Simulation summary

amorphous Al0.9Lu0.1O1.5 on GaN
functional: dielectric-dependent PBE0
remark: a learned potential made the glass
calculated insulator band gap: 6.84 eV

2D heterostructure SbI3/HfS2
functional: HSE06 with r²SCAN's spin-orbit shift
calculated E_g(HfS2): 2.01 eV
calculated E_g(SbI3): 2.42 eV